Simulation summary

Compound; Space group; Theory; Remark; ΔHf [eV/atom]
monoclinic Ag₄In₃Ni; P2/m, no. 10; r2SCAN meta-GGA; doubtful: it includes the strain energy of another functional's geometry; 0.02
monoclinic HgMg₄O₅; C2/m, no. 12; DFT (PBEsol); -; -2.22
orthorhombic LaPd₄Zn; Cmmm, no. 65; RPA@r2SCAN; -; -0.73
cubic Cs₂F₆LiRh; Fm3̄m, no. 225; DFT-LDA; -; -2.56
orthorhombic Ge₄Ni₄Zr₃; Immm, no. 71; r2SCAN meta-GGA; -; -0.77
Cu2ZnSnS3Se; Cc; HSE06 hybrid DFT; doubtful: it includes the strain energy of another functional's geometry; -0.45
orthorhombic BaO₆PbTi₂; Amm2, no. 38; MACE-MPA-0 (machine-learned potential); -; -2.85
monoclinic Ba₂OPSbZn₂; Cm, no. 8; HSE06 hybrid DFT; -; -1.24
trigonal Al₃Cu₅Ir₄; P3m1, no. 156; DFT (PBEsol); -; -0.22
Pb2SnNbO6; P4/mmm; DFT (PBEsol); -; -1.77
trigonal CdHg₂MgSe₄; P3m1, no. 156; DFT (PBEsol); -; -0.54
SrLaScO4; I4mm; TPSS; -; -3.33
cubic MgRh₂S₄; Fd3̄m, no. 227; DFT-LDA; doubtful: it includes the strain energy of another functional's geometry; -0.94
WAs2; C2/m; HSE06 hybrid DFT; doubtful: it includes the strain energy of another functional's geometry; -0.12
tetragonal HgTe₇Zn₆; I4̄m2, no. 119; r2SCAN meta-GGA; -; -0.51
tetragonal As₂CuIrLa₂O₂; P4̄m2, no. 115; r2SCAN meta-GGA; -; -2.00
orthorhombic Ni₈TaV; Pmmm, no. 47; SevenNet-l3i5 (machine-learned potential); -; -0.14
cubic Co₂ReSi; Fm3̄m, no. 225; DFT (PBEsol); -; 0.03
monoclinic Ag₂GeHgSSe₃; Cm, no. 8; r2SCAN meta-GGA; -; -0.26
tetragonal GeMn₂SiY; I4mm, no. 107; DFT (PBEsol); -; -0.61
triclinic C₁₂H₁₂Br₁₂; P1̄, no. 2; rVV10; -; -0.12
monoclinic C₃N₆Y₂; C2/m, no. 12; PET-MAD-S 1.6 (machine-learned potential); -; -1.00
orthorhombic BiCdGeP; I2₁2₁2₁, no. 24; DFT (PBEsol); -; 0.11
orthorhombic NiPTa; Pnma, no. 62; DFT (PBEsol); -; -0.86
trigonal Ag₅AuSn₆; P3̄m1, no. 164; DFT (PBEsol); -; -0.06
orthorhombic NbRh; Pmma, no. 51; optB88-vdW; doubtful: it includes the strain energy of another functional's geometry; -0.40
tetragonal BaPd₂Si₂; P4/nmm, no. 129; MS-B86bl; -; -0.62
ZnSiPBi; Cc; DFT (PBEsol); -; 0.01
tetragonal B₂FeHfIr; I4̄m2, no. 119; DFT-LDA; -; -0.68
monoclinic HgPbSSe; P2/m, no. 10; DFT-LDA; doubtful: it includes the strain energy of another functional's geometry; -0.31
BeHgZn2Te2Se2; P1; DFT (PBEsol); -; -0.42
tetragonal CrCs₃O₈; I4̄2m, no. 121; DFT (PBEsol); -; -1.25